Simulation summary

CHC-covered Hf/N-terminated HfN(100), 1.03 nm² cell by rev-vdW-DF2 -> work function (6.8 per nm²) 3.97 eV, mean Bader charge per adsorbate (6.8 per nm²) -0.76 e
adlayer of NiCp on Ni/Si-terminated NiSi(010) (axes b < a < c), 1.16 nm² cell by rev-vdW-DF2 (remark: the surface itself rearranges) -> work function (3.5 per nm²) 3.91 eV, mean Bader charge per adsorbate (3.5 per nm²) -0.58 e
cubic aluminium (space group Fm$\bar{3}$m), free-standing [100] NW (diameter 2.35 nm), 109 atoms per repeat by r2SCAN meta-GGA (remark: this method missed its lab check on elements' work functions) -> work function 4.28 eV
Ir(111) slab, initially bare, with N surface coverage of 11.8 atoms per square nanometre, 0.76 nm² cell by RPBE//r2SCAN+rVV10 (remark: r2SCAN+rVV10 missed its lab check on level shifts) -> work function 6.38 eV, change in work function from the unmodified surface 1.02 eV
adlayer of iPr-amd on Al/Ni-terminated NiAl(110), 1.64 nm² cell, iPr-amd: N,N'-diisopropylacetamidinate by rev-vdW-DF2 -> work function (0.6 per nm²) 3.99 eV, mean Bader charge per adsorbate (0.6 per nm²) -0.93 e, work function (1.2 per nm²) 3.48 eV, mean Bader charge per adsorbate (1.2 per nm²) -0.97 e, work function (1.8 per nm²) 3.11 eV, mean Bader charge per adsorbate (1.8 per nm²) -0.98 e
hexagonal elemental ruthenium (space group P6$_3$/mmc), freestanding 0.94 nm (10$\bar{1}$0) film, 8 atomic layers, both faces Ru-terminated and cut 0.78 Å above the next layer by r2SCAN meta-GGA (remark: this method missed its lab check on elements' work functions; magnetic here, unlike the bulk, perhaps spuriously) -> work function 4.71 eV
atomic N adlayer on Al-terminated Al$_3$Ti(110), 1.4 nm² cell by rev-vdW-DF2 (remark: the surface itself rearranges; lies above a mixture of thinner and denser layers in rev-vdW-DF2) -> work function (6.4 per nm²) 4.44 eV, mean Bader charge per adsorbate (6.4 per nm²) -2.19 e, work function (8.6 per nm²) 4.41 eV, mean Bader charge per adsorbate (8.6 per nm²) -2.19 e
NH$_2$-covered Co/Si-terminated CoSi(100), 1.17 nm² cell by rev-vdW-DF2 (remark: the surface itself rearranges) -> work function (11.9 per nm²) 2.79 eV, mean Bader charge per adsorbate (11.9 per nm²) -0.66 e, work function (15.4 per nm²) 2.45 eV, mean Bader charge per adsorbate (15.4 per nm²) -0.67 e
cubic elemental rhodium (space group Fm$\bar{3}$m), free-standing [110] NW (diameter 0.96 nm), 14 atoms per repeat by RPBE on rescaled r2SCAN geometries (remark: this method missed its lab check on elements' work functions) -> work function 4.63 eV
isolated Al atom on a suspended pristine 1H-NbS$_2$ monolayer, where it lands, in a periodic sheet of 48 atoms by rev-vdW-DF2 -> work function (on the atom's side) 5.73 eV
initially bare Mo(110), after adsorbing 1.2 F per nm², 0.84 nm² cell by RPBE//r2SCAN+rVV10 (remark: r2SCAN+rVV10 missed its lab check on level shifts) -> work function 4.40 eV, change in work function from the unmodified surface 0.02 eV
C-covered Ti$_5$Si$_3$(0001) surface with Si/Ti termination (atomic C adlayer), 1.44 nm² cell by rev-vdW-DF2 (remark: the surface itself rearranges) -> work function (4.9 per nm²) 4.67 eV, mean Bader charge per adsorbate (4.9 per nm²) -2.12 e, work function (6.3 per nm²) 4.70 eV, mean Bader charge per adsorbate (6.3 per nm²) -2.15 e, work function (10.4 per nm²) 4.78 eV, mean Bader charge per adsorbate (10.4 per nm²) -2.11 e
cubic metallic silver (space group Fm$\bar{3}$m), freestanding 3.08 nm (100) film, 15 atomic layers by PBEsol on rescaled r2SCAN geometries (remark: this method missed its lab check on elements' work functions) -> work function 4.38 eV
pseudomorphic Mo on a WSe$_2$ monolayer, 2 monolayers by r2SCAN+rVV10 -> work function 3.55 eV, shortest distance from the first layer to substrate Se 2.72 Å, Bader charge per atom of the first layer 0.15 e, magnitude of the top layer's Hirshfeld spin moment per atom 0.00 μB, top layer's d-band centre relative to the Fermi level -0.01 eV
cubic cobalt monoaluminide (space group Pm$\bar{3}$m), freestanding 0.2 nm (110) film, 1 atomic layer by RPBE on rescaled PBEsol geometries (remark: this method missed its lab check on elements' work functions) -> work function 4.24 eV
hexagonal tantalum(III) nitride (space group P$\bar{6}$m2), freestanding 0.43 nm (0001) film, 3 atomic layers, both faces Ta-terminated by PBEsol on rescaled r2SCAN geometries (remark: this method missed its lab check on elements' work functions) -> work function 5.01 eV